Simulation summary

## TiC in Fm-3m, Re migration by the interstitial mechanism
optB86b-vdW on r2SCAN geometries results
remark: not checked against measurements
3D migration barrier: 1.18 eV
solution energy at the highest saddle point, relative to bulk Re: 10.14 eV
energy of the true interstitial relative to the lowest-energy configuration, in which it occupies a host site: 0.41 eV
migration barrier for purely interstitial diffusion, without occupying a host lattice site: 1.33 eV

## bare Cu(111), O atom (in CO; bonded to C) of the adsorbed product of the step CoCp(CO)2 → Co(C5H5)(CO)* + CO*, coverage 1.14 per nm²
r2SCAN ΔSCF on r2SCAN+rVV10 geometries results
remark: its lab check passed, but had no case like this; not fully relaxed in its magnetic state; the product may have lower forms
binding energy of the O 1s photoemission line (zero at the Fermi level, calibrated using one measured line): 531.40 eV